DFT results

K2 Se2 Zn1 in Ibam, with the lattice vectors of K2MnSe2 / PET-OMat-S (machine-learned potential) / modulus of rigidity (Hill average): 9.85 GPa / Young's modulus (Voigt–Reuss–Hill average): 25.09 GPa / Poisson's ratio (Hill): 0.274 / polycrystalline longitudinal sound velocity: 3.137 km/s / transverse elastic wave velocity in the polycrystal: 1.751 km/s / θ_D from the mean sound velocity: 184.4 K